1. ferroelectric orthorhombic hafnium oxide, defect pair of an O vacancy and a F substitutional on O, charge 0, spin 1/2, on the O site with 3 Hf at a mean 2.10 Å and the O site with 4 Hf at a mean 2.18 Å, about C1 symmetry, nucleus: O with 3 Hf at 2.03 to 2.12 Å, 4.37 Å from the atom with the most spin: DD-PBE0 on HSE06 geometries (remark: the electron may be partly the host's own) ¹⁷O Fermi contact term -5.97 MHz, ¹⁷O anisotropic HFCC A<sub>aniso</sub> (A∥ = A<sub>iso</sub> + 2A_aniso) -1.87 MHz, C<sub>Q</sub>(¹⁷O) 1.45 MHz, atomic spin population (Voronoi partitioning) 0.028 electrons
2. alpha-Al2O3 [R-3c], Ca on Al's site next to interstitial Cu, charge -1, spin 1/2, about C3 symmetry, nucleus: O with 3 Al at 1.78 to 1.85 Å and 1 Ca at 2.47 Å, 1.78 Å from the atom with the most spin, mean of 3 alike: r2SCAN on HSE06 geometries (remark: this charge is never the stable one; in a test radical the isotropic part was over 25% off the all-electron value) ¹⁷O Fermi contact term -36.4 MHz, ¹⁷O anisotropic HFCC A<sub>aniso</sub> (A∥ = A<sub>iso</sub> + 2A_aniso) -3.09 MHz